Simulation summary

a bilayer of WSSe (Se-W-S from the bottom) on WSSe (S-W-Se from the bottom) in AbA AbA stacking, at +4% biaxial strain, sites lettered from the bottom, anions in capitals by r2SCAN+rVV10 (remark: not checked against measurements) => relative energy with respect to AbA BcB stacking 71.92 meV per unit cell, interlayer distance between facing atomic planes 3.906 Å